Task: estimate the DFT-PBE result for WC-type NbN (P-6m2) (-2.4% biaxial strain in the (0001) plane).
Answer: out-of-plane strain normal to (0001) 0.900 %

Q: What does DFT-PBE give for intermetallic Co₃Cu₂ (P3m1, no. 156) (+1% (0001) biaxial strain)?
A: The out-of-plane strain normal to (0001) is -0.626 %.

Task: estimate the DFT-PBEsol result for Mg₂TiGeO₆ (R3, no. 146) (+1% (0001) biaxial strain).
Answer: out-of-plane strain normal to (0001) -0.655 %

Q: What does PBE+D3(BJ) give for O1-NiO2 (P-3m1) (-0.5% biaxial strain in the (0001) plane)?
A: The out-of-plane strain normal to (0001) is 0.433 %.

Task: estimate the DFT-PBEsol result for hcp Pt (P63/mmc) (+4.5% biaxial strain in the (0001) plane).
Answer: out-of-plane strain normal to (0001) -5.787 %

Q: What does DFT-PBE give for the indium gallium nitride InGaN₂ (P3m1, no. 156) (+1% (0001) biaxial strain)?
A: The out-of-plane strain normal to (0001) is -0.558 %.

Task: estimate the DFT-PBE result for the praseodymium titanium oxide PrTiO₃ (R3̄c, no. 167) (+2% (0001) biaxial strain).
Answer: out-of-plane strain normal to (0001) -2.483 %

Task: estimate the DFT-PBE result for Zn2SnGeO6 (R3) (-1.5% biaxial strain in the (0001) plane).
Answer: out-of-plane strain normal to (0001) 1.281 %